Computed values

[DFT-r2SCAN] interstitial Sc in amorphous Al2O3, EF = Eg/2 above the VBM (remark: not checked against measurements; a learned potential made the glass): thermodynamically stable charge state = 3 e
[r2SCAN ΔSCF on r2SCAN+rVV10 geometries] adsorbate-free W(110), Hf atom (bonded to 3 N and 5 C) of intact adsorbed HfCp(NMe2)3, adsorbate coverage of 0.88 per nm² (remark: its lab check passed, but had no case like this; its calibration, in a metal, may not carry over; less sure for a transition metal in a compound): EB(Hf 4f7/2) (EF = 0, calibrated to one experimental line) = 15.71 eV